Calculated properties

Calculations on an extra He atom in amorphous Ta2N (mean over cells) with r2SCAN on a learned potential's geometries (remark: a learned potential made the glass; too high, as those sites weren't relaxed in DFT) yield a median energy of its other sites above the most stable of 2.56 eV.

With r2SCAN on a learned potential's geometries, we obtain for an added bromine atom in amorphous WN (mean over cells) (remark: a learned potential made the glass; too high, as those sites weren't relaxed in DFT) a median energy of its other sites above the most stable of 5.05 eV.